Computed values

Rh4Ge3Si in Pm
functional: DFT-r2SCAN
lowest plasmon frequency: 20.57 eV
hyperbolic bandwidth: 0.30 eV

CuAuIn₂ in Amm2, No. 38
functional: DFT-r2SCAN
Au quadrupolar coupling constant C_Q (absolute value): 242 MHz
highest Au NQR frequency: 121 MHz

Ag2Ga2Te3S in C2
functional: r²SCAN+rVV10
rms displacement u_rms of Ag along [100] at T = 298 K: 0.173 Å
r.m.s. amplitude of vibration of silver parallel to the b axis at 298 K: 0.163 Å
square root of the c-axis mean-square displacement (MSD) of Ag at 298 K: 0.186 Å
rms displacement u_rms of Ga along [100] at T = 298 K: 0.113 Å
r.m.s. amplitude of vibration of gallium parallel to the b axis at 298 K: 0.121 Å
square root of the c-axis mean-square displacement (MSD) of Ga at 298 K: 0.121 Å

Ag(001) on TiO2(100) (rutile structure)
functional: r²SCAN+rVV10
remark: this method failed a lab check: a work of adhesion's change between two substrates
work of separation: 0.69 J/m²
adhesion work (no more than twice the surface energy of the metal): 0.69 J/m²
wetting angle θ: 118 degrees

YNi₉In₂ in R-3m, No. 166
functional: r²SCAN + spin-orbit coupling
yttrium orbital moment m_orb for S ∥ c: -0.004 Bohr magnetons

Mo₃Al₂C in P4₁32, No. 213, V_Mo[0], under molybdenum-rich conditions
functional: DFT-r2SCAN
E_f (unrelaxed): 2.29 eV

CrCoNi₂ in Pmmn, No. 59
functional: r²SCAN + spin-orbit coupling
magnetocrystalline anisotropy constant: 0.63 MJ/m³
E_MAE: 0.087 meV per magnetic atom

Rb₃OsH₇ in Fmm2, No. 42, 189Os Mössbauer spectroscopy
functional: DFT-r2SCAN
Os quadrupole coupling constant: -9.98 mm/s
electric field gradient (EFG) V_zz at osmium nuclei: -14.0 ×10²¹ V/m²
η_Q(Os): 0.10

GaAs₀.₈₇₅Sb₀.₁₂₅/AlAs₀.₆₂₅Sb₀.₃₇₅ heterojunction, (001) orientation, at the in-plane lattice constant of GaAs
functional: HSE06 + spin-orbit coupling
conduction band lineup (AlAs₀.₆₂₅Sb₀.₃₇₅ measured from GaAs₀.₈₇₅Sb₀.₁₂₅): 0.055 eV
valence band lineup (GaAs₀.₈₇₅Sb₀.₁₂₅ measured from AlAs₀.₆₂₅Sb₀.₃₇₅): 0.112 eV

Pt₂Ag₂Au₃ in C2/m, No. 12
functional: DFT-r2SCAN
electric field gradient (EFG) V_zz at platinum nuclei: -1.72 ×10²¹ V/m²
η_Q(Pt): 0.36

MnRh2Zn in P4/mmm
functional: r²SCAN + spin-orbit coupling
orbital magnetic moment of manganese with spins along the b axis: 0.021 Bohr magnetons
orbital magnetic moment of rhodium with spins along the b axis: -0.009 Bohr magnetons
manganese orbital moment m_orb for S ∥ c: 0.024 Bohr magnetons
rhodium orbital moment m_orb for S ∥ c: -0.009 Bohr magnetons

AgCu2VSe4 in P-42m
functional: HSE06 + spin-orbit coupling
thermoelectric power of the undoped crystal at 900 K with density-of-states scattering: 892 uV/K